DFT results

Calculations on orthorhombic Cs₂TeS₂ (space group Cmc2₁, no. 36) with HSE yield a calculated minimum direct band gap of 2.10 eV.

With HSE, we obtain for tetragonal Nd₂Ti₂O₅Se₂ (space group I4/mmm, no. 139) (remark: 4f levels left out) a calculated minimum direct band gap of 1.34 eV.

With HSE, we obtain for tetragonal rubidium thallium fluoride (RbTl₂F₃) (space group I4/mmm, no. 139) a calculated minimum direct band gap of 3.83 eV.

With HSE, we obtain for rhombohedral rubidium sodium barium phosphide (Rb₂Na₂BaP₂) (space group R-3m, no. 166) a calculated minimum direct band gap of 1.52 eV.